First-principles data

At the RPBE ΔSCF on r2SCAN+rVV10 geometries level, a surface Pt atom (bonded to 9 Pt, and to Zn of the adsorbate; level with the adsorbate-free surface's top heavy atom; one of 3 alike) beside the adsorbed product of the step ZnEt2 → ZnEt* + Et* on uncovered (111) face of platinum (adsorbate coverage of 0.94 per nm²) (remark: its lab check passed, but had no case like this; the program warned about the relaxation's electronic state; the product may have lower forms) shows a binding energy of the Pt 4f7/2 photoemission line (zero at the Fermi level, calibrated using one measured line) of 70.86 eV and a XPS chemical shift of Pt 4f7/2 from the substrate component of -0.20 eV.